First-principles data

Within r²SCAN+rVV10, the band of the Hf-N stretch of N bonded to two C and Hf (mixed with the skeletal bend at N bonded to two C and Hf; the lower in wavenumber of 2 such; one mode per cell) at the reacting site after the step Al-O-H* + Hf(NMe2)4 → Al-O-Hf(NMe2)3* + HNMe2 (earlier: AlMe3 monomer binds at O-H and loses Me as CH4, then H2O replaces the grafted group's Me with OH, releasing CH4 (twice)) on SiO2(101) (α-cristobalite, 4.9 single silanols/nm²) (supercell cross-section 1.6 nm²) (remark: not checked against measurements; the product may have lower forms) is found to have a surface-normal component of the infrared intensity per cell of 11 km/mol.
Within r²SCAN+rVV10, a surface O atom (bonded to 2 Hf; 3.5 Å below the adsorbate-free surface's top heavy atom) beside intact adsorbed AlMe2(OiPr) on fluorinated m-HfO2(-111) slab with 18.3 F atoms per nm² of surface (areal coverage of 0.76 per square nanometer) (remark: the surface is metastable, as it has a lower form; a bond of the surface opens) is found to have a smallest bonded O–Hf distance of 1.90 Å and a longest O–Hf bond of 1.97 Å.